At the PET-OMat-S (machine-learned potential) level, K2MnI5Cl (space group I4mm) (remark: doubtful: the cell and its end members may not have kept one structure) shows an energy of mixing from K2MnCl6 and K2MnI6 in the Fm-3m structure of 5.731 meV/atom.